| Formula | Space group | Functional | Result |
|---|---|---|---|
| CsRbGd2O4 | P-6m2 | DFT-HSE06 | theoretical smallest direct band-gap energy E_g,dir 4.49 eV; theoretical SOC-corrected band gap 4.40 eV |
| InGa₂Te₃ | #12 | r2SCAN+rVV10 | formation enthalpy -0.4 eV per atom |
| Na₂ZnGeO₄ | #7 | DFT-HSE06 | formation enthalpy -1.8 eV per atom |
| CsPt5SnTe2 | Cmcm | DFT-r2SCAN | net spin moment 0.0 μB/atom |
| HfSiAs | #129 | DFT-r2SCAN | formation enthalpy -0.7 eV per atom |
| Mg7OsMo16O56 | P1 | DFT-HSE06 | cell volume per atom 16 Å^3/atom |
| NaLiCuPO₄ | #145 | DFT-HSE06 | formation enthalpy -2.0 eV per atom |
| TiTaReAu | P4/nmm | DFT-r2SCAN | density 15.58 g/cm^3; energy relative to competing phases 13 meV atom⁻¹; atomisation energy per atom 6.38 eV per atom; electronic density of states at the Fermi level N(E_F) 0.30 per eV per atom |